{"compound": "boron phosphide (BP)", "space_group": "P63/mmc, hexagonal", "method": "GFN1-xTB (tight binding)", "remark": "doubtful: it relaxed to a cell whose proportions differ from the given one's by over 8%", "mean density of states in a window of roughly ±0.2 eV centred on EF [states/eV per atom]": 0.459, "Fermi velocity averaged over the Fermi surface [10⁵ m/s]": 8.667, "energy relative to zinc blende [meV/atom]": 1081}
{"compound": "CsCl-type MgAg", "method": "DFT-PBE", "mean density of states in a window of roughly ±0.2 eV centred on EF [states/eV per atom]": 0.288, "Fermi velocity averaged over the Fermi surface [10⁵ m/s]": 12.63, "directionally averaged bare plasma frequency [eV]": 8.418, "(ρλ)_avg over directions [10⁻¹⁶ Ω m²]": 9.263}
{"compound": "ZrAg2Zn", "space_group": "Fm-3m", "method": "r2SCAN+rVV10", "mean density of states in a window of roughly ±0.2 eV centred on EF [states/eV per atom]": 0.342, "Fermi velocity averaged over the Fermi surface [10⁵ m/s]": 6.046}
{"compound": "CoCuAl3", "space_group": "P3m1, trigonal", "method": "DFT-PBE", "mean density of states in a window of roughly ±0.2 eV centred on EF [states/eV per atom]": 0.281}
{"compound": "TiC", "space_group": "Fm-3m", "system": "on the lattice of ZrC", "method": "MS2", "mean density of states in a window of roughly ±0.2 eV centred on EF [states/eV per atom]": 0.152, "Fermi velocity averaged over the Fermi surface [10⁵ m/s]": 6.229}
{"compound": "TiPdSi", "space_group": "P4/nmm, tetragonal", "method": "DFT-PBE", "mean density of states in a window of roughly ±0.2 eV centred on EF [states/eV per atom]": 0.726}
{"compound": "cubic ReO3", "space_group": "Pm-3m", "system": "at 20 GPa", "method": "DFT-PBEsol", "mean density of states in a window of roughly ±0.2 eV centred on EF [states/eV per atom]": 0.197, "Fermi velocity averaged over the Fermi surface [10⁵ m/s]": 9.429, "Voigt–Reuss–Hill shear modulus [GPa]": 141.5, "modulus of elasticity (Hill average) [GPa]": 373.8, "c11 [GPa]": 867.0, "c12 [GPa]": 86.99, "lab value": "ReO3 (ReO3 type, Pm-3m) at ambient pressure: C11 570 GPa (single crystal, 303 K, free vibration resonance), C12 7 GPa (single crystal, 303 K, free vibration resonance); ReO3 (cubic, Pm-3m) at ambient pressure: shear modulus 125.76 GPa (293 K, Hill average from single-crystal elastic constants, resonance)"}
{"compound": "kotulskite (PdTe)", "space_group": "P63/mmc", "system": "+0.75% biaxial strain in the (0001) plane", "method": "RPBE+SOC", "mean density of states in a window of roughly ±0.2 eV centred on EF [states/eV per atom]": 0.510, "Fermi velocity averaged over the Fermi surface [10⁵ m/s]": 5.506}